Task: estimate the PET-OMat-S (machine-learned potential) result for Co3Au3Sn2 (R3m) (remark: without LO-TO splitting).
Answer: highest zone-center phonon 213 cm⁻¹